| Compound | Case | Theory | Remark | Effective coordination number in cation layer 7, counted from the surface with the higher vacuum level | Effective coordination number in cation layer 8, counted from the surface with the higher vacuum level |
|---|---|---|---|---|---|
| slab model of the tetragonal HfO2 (112) surface (P42/nmc, free-standing, 8 cation layers) | indexed with a = 3.6 Å, b = 3.6 Å, c = 5.2 Å, coverage of 3 HCl per 36 Å² on each surface | r2SCAN+rVV10 | not checked against measurements; it may have no barrier to the lower form; sensitive to the arrangement of H; only metastable | 6.7 | 6.3 |